First-principles data

Task: estimate the rev-vdW-DF2 result for monatomic hydrogen adsorbed on the (211) facet of Rh after adsorption of ethyl-Cp groups to an areal density of 2.2 nm⁻² (1.78 nm² of surface per periodic cell) (remark: the search may have missed a lower arrangement of the layer).
Answer: minimum bond length from adsorbed-species hydrogen to surface rhodium 1.75 Å

Task: estimate the rev-vdW-DF2 result for H adsorbed at the Si termination of MnP-type RhSi(011) (b < a < c axis convention) in the presence of 17.7 pre-adsorbed F per nm² (1.58 nm² of surface per periodic cell) (remark: the surface itself rearranges; the layer rearranges into a lower form than its reference; an adsorbed state may be short-lived; the layer has a lower arrangement that the search missed; may include a further rebuilding of the surface).
Answer: minimum bond length from adsorbed-species hydrogen to surface rhodium 1.58 Å